DFT results

## Mo2SSe3 (space group P3m1), +1.2% uniaxial strain along [0001]
PBE+D3(BJ) results
mean atomic volume: 19 Å^3/atom

## GeSiO4 (space group Cmmm), uniaxial strain ∥ [100]: -1.2%
DFT (PBE) results
lowest Γ-point phonon frequency excluding acoustic modes (imaginary reported as negative): 181.3 1/cm
average ε∞: 3.930

## WC-type MoN (space group P-6m2), uniaxial strain ∥ [1-100]: -2%
DFT (PBEsol) results
lowest Γ-point phonon frequency excluding acoustic modes (imaginary reported as negative): 502.4 1/cm

## WSSe, 2D form
PBE0@PBE results
electron affinity χ: 3.0 eV